[revPBE+D3] Al₂₀Ti₂La (space group Fd-3m): net magnetization = 0.00 μ_B/atom
[BLYP] Mn₂BaP₂ (space group I4/mmm): bulk modulus B = 48 GPa
[DFT-PBEsol] wurtz-kesterite SnZnLi₂Se₄: formation enthalpy = -0.78 eV atom⁻¹
[r²SCAN0] PdSe (space group P4₂/mbc): formation enthalpy = -0.56 eV atom⁻¹